DFT results

Measurements on AlSb (zincblende, F-43m) find a band gap of 1.6 eV (0 K). HSE06@PBE gives wurtzite aluminum antimonide a calculated energy band gap of 1.6 eV.

PBE+D3(BJ) gives Sn4S5Se3 (Pm, #6) a volume of 24 Å3/atom.